According to r2SCAN meta-GGA, Ag₂GeO₃ (Cmc2₁) has a per-atom electron population of the occupied O(2p) states of 5.0 and an oxygen 2p band centre (filled states only, valence band top at zero) of -3.70 eV.
According to r2SCAN meta-GGA, Ce₂NiGa₁₂ (P4/nbm) has a density of states at the Fermi level of 0.30 per eV per atom.
According to HSE06 hybrid DFT, CaV3O8 (C2/m) has a theoretical band gap Eg of 2.42 eV.
At the r2SCAN meta-GGA level, CaIrCuGe2 (I-4m2) (remark: metallic, and in good metals electrons carry most of the heat) shows a ratio of bulk to shear moduli (K/G) of 2.81, a speed of longitudinal sound waves of 4.32 km/s, a transverse elastic wave velocity vt of 2.12 km/s, an average speed of sound of 2.38 km/s, a Debye temperature (ΘD) of 272 K and a minimum lattice thermal conductivity κ_min of 0.70 W/m·K.
According to r²SCAN+U, BaHoFe₄O₇ (P1) has a Bader partial charge averaged over Ba sites of 1.58 e, a Bader partial charge averaged over Ho sites of 2.21 e, a Bader partial charge averaged over Fe sites of 1.45 e and a Bader partial charge averaged over O sites of -1.37 e.
At the r2SCAN meta-GGA level, La₃Pd₂Pt₇ (R3̄m) shows an interband ε2 at 3 eV of 16 and an interband ε2 at 5 eV of 8.1.
According to r2SCAN meta-GGA, Ir3InB (Pm-3m) has a per-atom electron population of the occupied Ir(5d) states of 7.9, an occupied Ir 5d band center relative to the Fermi level of -3.35 eV, a per-atom electron population of the occupied In(5s) states of 1.1, an occupied In 5s band center relative to the Fermi level of -7.31 eV, a per-atom electron population of the occupied In(5p) states of 2.0 and an occupied In 5p band center relative to the Fermi level of -4.62 eV.
According to r2SCAN meta-GGA, TaMnRuAl (F4̄3m) has a log-log slope of magnetic moment versus volume of 3.88 and an incompressibility K of 215 GPa.
According to r2SCAN meta-GGA, TiV₄Al₅ (P4/mmm) has a per-atom electron population of the occupied Ti(3d) states of 3.0, an occupied Ti 3d band center relative to the Fermi level of -1.48 eV, a per-atom electron population of the occupied V(3d) states of 4.0, an occupied V 3d band center relative to the Fermi level of -1.81 eV, a per-atom electron population of the occupied Al(3p) states of 2.4 and an occupied Al 3p band center relative to the Fermi level of -3.55 eV.
According to r²SCAN+rVV10, Tl₄Y₃US₈ (R3̄m) has a theoretical band gap Eg of 0.43 eV.
At the r2SCAN meta-GGA level, BiZn2ScO6 (R3) shows a volume of 11.7 Å³ per atom.
At the r²SCAN shifted to the HSE06 gap level, ErCo(CN)₆ (P6₃/mmc) (remark: 4f levels left out) shows a direct absorption edge (α = 1 μm⁻¹) of 6.45 eV, a theoretical optical absorption onset relative to Eg of 0.32 eV, a direct absorption edge (α = 10 μm⁻¹) of 6.66 eV, an α at 589 nm (direct transitions only) of 0.00 per μm and an ideal solar conversion efficiency of a 0.5 micron thick PV cell without phonon-assisted absorption of 0.0 %.
According to r²SCAN+rVV10, Na2PuSe3 (C2/m) has an average QTAIM atomic volume of Na of 9.6 Å3, an average QTAIM atomic volume of Pu of 19.9 Å3 and an average QTAIM atomic volume of Se of 38.0 Å3.
At the r2SCAN meta-GGA level, Sr4Au2Zn (R-3m) shows a principal component of the electric field gradient at the zinc site of -5.11 ×10²¹ V/m², a Zn quadrupolar asymmetry parameter ηQ of 0.00, a size of the Zn NMR quadrupolar coupling CQ of 15.1 MHz and a position of the highest-frequency peak in the zinc NQR spectrum of 4.52 MHz.
At the r²SCAN+rVV10 level, Cs₃Ho₂TmSe₆ (C2/m) shows an effective mass of holes in the b direction of 0.54 m_0, an a-axis hole mass mh,a of 0.54 m_0 and a mh* (⊥ ab plane) of 4.1 m_0.
At the r2SCAN meta-GGA level, Tm₅NiPb₃ (P6₃/mcm) shows an interband ε2 at 0.5 eV of 55, an interband ε2 at 0.75 eV of 40, an interband ε2 at 1 eV of 25, an interband ε2 at 1.25 eV of 20, an interband ε2 at 1.5 eV of 20 and an interband ε2 at 2 eV of 17.
At the r²SCAN+rVV10 level, C20H28MgNa2O26 (C2/m) shows an average QTAIM atomic volume of Na of 8.8 Å3, an average QTAIM atomic volume of Mg of 4.6 Å3, an average QTAIM atomic volume of H of 2.2 Å3, an average QTAIM atomic volume of C of 7.6 Å3 and an average QTAIM atomic volume of O of 17.6 Å3.
According to r²SCAN+rVV10, Ba6Au3IBr2 (C2/m) has a ħω_p of 1.22 eV, an rms electron group velocity at EF of 3.30 ×10⁵ m/s, a product of electrical resistivity ρ and carrier mean free path λ of 113 ×10⁻¹⁶ Ω m², a plasma frequency along the direction where it is lowest of 0.55 eV, a ħω_p (max) of 1.45 eV and a figure of merit ρλ along the optimal transport axis of 81.0 ×10⁻¹⁶ Ω m².
According to r2SCAN meta-GGA, CrCmOTe₂ (C2/m) has a total moment μ_tot of 0.00 μB per formula unit.
According to r²SCAN+rVV10 shifted to the HSE06 gap, C17H19NO2S (Cc) has a direct absorption edge (α = 1 μm⁻¹) of 3.82 eV, a theoretical optical absorption onset relative to Eg of 0.00 eV, a direct absorption edge (α = 10 μm⁻¹) of 3.82 eV, an α at 589 nm (direct transitions only) of 0.00 per μm and an ideal solar conversion efficiency of a 0.5 micron thick PV cell without phonon-assisted absorption of 0.2 %.
At the r2SCAN meta-GGA level, Ni4PdPt3 (P4/mmm) shows a resistivity–mean free path product along the worst axis of 7.85 ×10⁻¹⁶ Ω m² and a transport spin polarization Pt of 10 %.
At the r2SCAN meta-GGA level, TaNb₂In (Cmmm) shows an absorption cross section per particle volume (C_abs/V) for a small sphere immersed in water, 400 to 700 nm of 12 μm²/μm³ and an absorption cross section per particle volume (C_abs/V) for a small sphere immersed in water, 700 to 1350 nm of 4.8 μm²/μm³.
According to r2SCAN meta-GGA, ZnCm2TiO6 (P21/c) has an average QTAIM atomic volume of Zn of 8.4 Å3, a ⟨V_Bader⟩(Cm) of 16.3 Å3, an average QTAIM atomic volume of Ti of 6.7 Å3 and an average QTAIM atomic volume of O of 12.0 Å3.
According to r²SCAN+U, SrCa₇Mn₇TiO₂₃ (P1) (remark: metallic, and in good metals electrons carry most of the heat) has a ratio of bulk to shear moduli (K/G) of 1.99, a speed of longitudinal sound waves of 7.90 km/s, a transverse elastic wave velocity vt of 4.33 km/s, an average speed of sound of 4.83 km/s, a Debye temperature (ΘD) of 647 K and a minimum lattice thermal conductivity κ_min of 1.9 W/m·K.